{"compound": "Co2PtNiP2", "space_group": "P-62m", "method": "PBE", "E_f [eV atom⁻¹]": -0.34}
{"compound": "LuYO3", "space_group": "P3m1", "method": "MACE-MPA-0+D3(BJ) (machine-learned potential)", "E_f [eV atom⁻¹]": -3.81}
{"compound": "Zn₃Cd₄S₇", "space_group": "Imm2, orthorhombic", "method": "PET-OMAD-S+D3(BJ) (machine-learned potential)", "E_f [eV atom⁻¹]": -0.74}
{"compound": "Al₅Ta₃", "space_group": "Pmmm, orthorhombic", "method": "r²SCAN", "remark": "doubtful: it includes the strain energy of another functional's geometry", "E_f [eV atom⁻¹]": -0.27}